DFT results

With r2SCAN+U, we obtain for the copper cobalt iridium oxide CuCoIrO$_{6}$ (P31c, no. 159) a separation of the two highest valence bands in the VBM spin channel of 0.06 eV. Calculations on the indium gallium telluride InGa$_{4}$Te$_{7}$ (Pmn2$_{1}$, no. 31) with r2SCAN+rVV10 yield a separation of the two highest valence bands in the VBM spin channel of 0.00 eV.